DFT results

TM predicts that the (11-20) CdInSbS surface in R3m, #160 (4.4 Å film) has an E_vac − E_VBM of 5.37 eV.